Calculations on Cu₃SnP₇ in P2₁/m with r²SCAN yield a compression modulus of 61 GPa.

With r²SCAN, we obtain for Pd₆PbSn in P4/mmm a compression modulus of 155 GPa.

With r²SCAN+U, we obtain for La₂FeMoO₆ in P2₁/c a compression modulus of 176 GPa.

With r²SCAN, we obtain for Pt₃WO₆ in R3̄ a compression modulus of 233 GPa.

With r²SCAN, we obtain for Sr₅Ru₂O₉ in I4/mmm a compression modulus of 137 GPa.

Calculations on CdSiO₃ in I4₁/a with r²SCAN yield a compression modulus of 166 GPa.

With r²SCAN, we obtain for RuPt₂ in P6₃/mmc a compression modulus of 288 GPa.

Calculations on orthorhombic TiNiSi in Pnma with r²SCAN yield a compression modulus of 187 GPa.

Calculations on BeI₂ in Pna2₁ with r²SCAN yield a compression modulus of 2 GPa.

With GGA-PBEsol, we obtain for CaGe in Cmcm a compression modulus of 51 GPa.

With r²SCAN, we obtain for LiMn₂Te₃ in P6₃22 a compression modulus of 50 GPa.

With GGA-PBEsol, we obtain for Sr₂YbNb₄O₈Te in P2₁/m a compression modulus of 121 GPa.